Calculated properties

- In0.375Al0.625As0.875Sb0.125/Ga0.5625In0.4375Sb on a (110) InAs substrate: HSE06 with spin–orbit coupling electron barrier from the first layer into the second 0.358 eV, hole barrier from the first layer into the second -0.858 eV, theoretical first layer's gap 0.822 eV
- Ge/In0.1875Al0.8125As0.4375P0.5625 on a (110) GaAs substrate: HSE06 with spin–orbit coupling hole barrier from the first layer into the second 1.34 eV, theoretical first layer's gap 0.711 eV, theoretical second layer's gap 2.05 eV
- Fm-3m NaF(100) on top of R-3m RbNdO2(0001): r²SCAN+rVV10 with HSE06 band edges (remark: 4f levels left out) valence offset (film less substrate) -5.77 eV, conduction offset (film less substrate) -1.72 eV
- R-3m PtTe(0001)/P63mc CdBr2(0001) stack: r²SCAN+rVV10 (remark: this method failed a lab check: work of separation) work of separation 0.289 J/m²
- Si/Sn0.125Ge0.875 on a (001) Si0.59375Ge0.40625 substrate: HSE06 with spin–orbit coupling electron barrier from the first layer into the second 0.504 eV, hole barrier from the first layer into the second -1.09 eV, theoretical first layer's gap 0.854 eV
- Ca2MgTeO6 (space group P21/c): GGA-PBEsol volume 11.7 Å³/atom
- Sc2BO (space group P-3m1): r²SCAN density 3.95 g/cm³, energy above competing phases 43 meV/atom, cohesive energy 6.20 eV/atom, states at Fermi level 0.27 per eV per atom
- MgSc/HfSiO4 interface: r²SCAN (remark: a learned potential made the glass) work function of the parted electrode 3.20 eV, unrelaxed work of separation 1.81 J/m²
- Ga2NTi4 (102) (space group P4/mmm): r²SCAN work function 3.51 eV
- BMoW (space group Fmmm): r²SCAN density 13.18 g/cm³, energy above competing phases 49 meV/atom, cohesive energy 6.90 eV/atom, states at Fermi level 0.61 per eV per atom
- Fm-3m CdF2(111) on top of F-43m GaP(111)B, fit 2: r²SCAN+rVV10 with HSE06 band edges valence offset (film less substrate) -4.77 eV, conduction offset (film less substrate) -1.76 eV
- BeCo2ReTi2 (space group P4/mmm): GGA-PBEsol density 9.32 g/cm³, energy above competing phases 115 meV/atom, states at Fermi level 0.75 per eV per atom
- 2D heterostructure HfS2/WSSe: HSE06 with r²SCAN's spin-orbit shift theoretical lower sheet's gap 1.90 eV, theoretical upper sheet's gap 2.01 eV
- Pm-3m KZnF3(110) on top of Fd-3m ZnCr2O4(110), fit 2: r²SCAN+rVV10 with HSE06 band edges valence offset (film less substrate) -2.69 eV, conduction offset (film less substrate) -0.568 eV
- CLuSiTc2 (space group Cmcm): r²SCAN density 9.89 g/cm³, energy above competing phases 293 meV/atom, cohesive energy 6.10 eV/atom, states at Fermi level 0.45 per eV per atom
- I4/mmm In(001)/I-42d AgGaS2(110) stack: r²SCAN+rVV10 (remark: this method failed a lab check: work of separation) work of separation 0.628 J/m²